Simulation summary

DFT-HSE06 predicts that the (110) surface of tetragonal Ag1 Ga1 Pd2 (P4/mmm) (6.2 Å thick film) has a computed energy band gap of 0.00 eV.
N12-SX gives rhombohedral Au1 La1 S2 (R$\bar{3}$m) a computed energy band gap of 3.19 eV.
HSE12s predicts that the (10$\bar{1}$0) surface of hexagonal Al2 In3 Ti3 (P$\bar{6}$2m) (6.4 Å thick film) has a computed energy band gap of 0.00 eV.
optB88-vdW predicts that the (110) surface of monoclinic Ag3 Au2 Pd2 (C2/m) (11.0 Å thick film) has a computed energy band gap of 0.00 eV.